Computed values

CaS2O6 (R3, No. 146)
functional: rVV10
remark: without LO-TO splitting
highest optical phonon frequency at Γ: 1141 1/cm